DFT results

Task: estimate the r²SCAN result for the Al-on-Rh point defect in the 52.2° asymmetric (3 4̄ 0)//(2 1̄1 10) Σ75 grain boundary of RhAl (CsCl structure) (antisite coverage 3.01 atoms/nm², most stable arrangement identified) (remark: not checked against measurements).
Answer: average segregation energy per antisite atom relative to a substitutional site in bulk RhAl (negative if bound) -2.34 eV